1. 2H-gallium(II) sulfide, P63/mmc starting geometry: HSE06@PBE calculated band gap 2.26 eV; vs expt.: band gap 2.5 eV
2. cadmium magnesium oxide (CdMg3O4) [#115]: LAK ΔEf -2.50 eV atom⁻¹
3. barium calcium titanium oxide (Ba2CaTi3O9) [#164]: r2SCAN meta-GGA CBM effective mass 0.62 m_e
4. B2 nickel monoaluminide [#221], uniaxial strain ∥ [001]: -2.4%: EAM (force field) wavenumber of the lowest-lying optical phonon at the Brillouin zone centre (negative if imaginary) 322.7 cm⁻¹
5. CsYZn8 [C2/m]: DFT (PBE) volume per atom 25.3 Å³ per atom
6. strontium lead ruthenium oxide (SrPbRu2O6) [#51], 33% unlike-species pairs, Pmma ordering: DFT (PBEsol) (remark: doubtful: it includes the strain energy of another functional's geometry) energy difference ΔE with respect to the Imm2 ordered configuration 1.956 meV per atom
7. yttrium tantalum oxide (Y3TaO7) [#63], at 16 GPa: HSE06@PBE calculated band gap 5.36 eV
8. scandium aluminum nitride (ScAl3N4) [#8], -1% isotropic strain within the (100) plane: GLLB-SC CBM effective mass 0.35 m_e
9. Ti2CSi [#166], at 2 GPa: DFT (PBE) volume per atom 13.0 Å³ per atom
10. chalcopyrite silver thiogallate: DFT (PBEsol) wavenumber of the lowest-lying optical phonon at the Brillouin zone centre (negative if imaginary) 34.93 cm⁻¹
11. Hf2GeSiO8 [#35]: DFT (PBE) density 7.546 g cm⁻³, nearest-neighbor distance averaged over all atoms 1.887 angstrom, unit cell dimension a 6.488 angstrom, lattice constant b 6.532 angstrom, lattice constant c 6.082 angstrom, average Ge-site bond length (6 nearest neighbors) 1.949 angstrom
12. magnesium rhenium nitride (Mg4ReN4) [#215], -3% isotropic strain within the (001) plane: DFT (PBEsol) average DOS within approximately ±0.2 eV of the Fermi level 0.569 states/eV per atom, spin polarisation in the vicinity of the Fermi level 34.65 %, largest local magnetic moment (spin contribution) 1.006 μB, elastic strain energy 19.67 meV per atom, mean biaxial stress (tension positive) -8.531 GPa
13. 2H-aluminum nitride: DFT (PBEsol) unit cell dimension a 3.114 angstrom, lattice constant c 4.984 angstrom, density 3.253 g cm⁻³, nearest-neighbor distance averaged over all atoms 1.891 angstrom; vs expt.: a = 3.111, c = 4.98 Å, density 3.26 g/cm³ (hexagonal, theoretical)
14. Mo3ReS4Te4 [#6]: rev-vdW-DF2 volume per atom 21.2 Å³ per atom
15. gallium vanadate (GaVO4) [#65]: DFT (PBE) mh* (harmonic average over directions) 1.913 m_e
16. rock-salt mercury sulfide, cell parameters taken from CdS: MACE-MPA-0 (machine-learned potential) Hill shear modulus 22.44 GPa, Hill Young's modulus EH 61.87 GPa, elastic stiffness constant C11 115.2 GPa, elastic stiffness constant C12 69.73 GPa, elastic stiffness constant C44 22.25 GPa, isotropic Poisson ratio (VRH) 0.379